DFT results

compound & symmetry & case & method & result \\
\hline
beta-SnS & Cmcm & interstitial Zn & r2SCAN+rVV10, against HSE06's band edges & donor level below the CBM 0.10 eV; deepest defect level measured from the nearest band edge 0.10 eV \\
orthorhombic GaLaO3 & - & interstitial silver & r2SCAN, against HSE06's band edges & donor level below the CBM 1.16 eV; acceptor charge transition level referenced to the VBM 4.26 eV; deepest defect level measured from the nearest band edge 1.72 eV \\